Crystal & Space group & Case & Theory & Result \\
\hline
Bi$_2$AsS & #166 & - & MS-B86bl & density of states within about 0.2 eV of the Fermi level 0.458 states/eV per atom; mean Fermi velocity 8.948 10⁵ m/s \\
Ti3S2Se4 & P3m1 & +1% biaxial strain in the (0001) plane & r²SCAN+D3(BJ) & density of states within about 0.2 eV of the Fermi level 0.187 states/eV per atom; energy relative to the unstrained cell 1.782 meV/atom; mean in-plane stress, positive in tension 1.433 GPa \\
Zn$_3$AuPd$_2$ & #123 & +1.5% biaxial strain parallel to (001), zero out-of-plane strain & vdW-DF3-opt1 & density of states within about 0.2 eV of the Fermi level 0.301 states/eV per atom; energy relative to the unstrained cell 6.211 meV/atom; mean in-plane stress, positive in tension 4.395 GPa \\
Ru$_2$Ni$_2$Sr$_2$Si$_3$Ge & #5 & biaxially strained by -1.5% in the (001) plane & DFT (r2SCAN) & density of states within about 0.2 eV of the Fermi level 0.346 states/eV per atom; energy relative to the unstrained cell 4.788 meV/atom; mean in-plane stress, positive in tension -3.029 GPa \\
Y2BiO2 & I4/mmm & - & DFT (LDA) & density of states within about 0.2 eV of the Fermi level 0.118 states/eV per atom \\
Hf2VMo2 & R-3m & +2.4% uniaxial strain along [11-20] & DFT (PBEsol) & density of states within about 0.2 eV of the Fermi level 1.112 states/eV per atom; energy relative to the unstrained cell 3.605 meV/atom; uniaxial stress, positive in tension 2.823 GPa \\
FeV$_5$ & #65 & - & v2-sregTM & density of states within about 0.2 eV of the Fermi level 1.012 states/eV per atom \\
LaMn2AlGaSi & P4mm & - & DFT (PBEsol) & density of states within about 0.2 eV of the Fermi level 0.688 states/eV per atom; spin polarisation near the Fermi level -58.62 %; shear modulus (Hill average) 51.24 GPa; Young's modulus (Hill average) 131.4 GPa; elastic constant C11 231.7 GPa; elastic constant C12 30.42 GPa \\